Calculated properties

Within DFT (LDA), tetragonal Cd2SiO4 (space group I-42m) is found to have a formation energy of -2.0 eV per atom.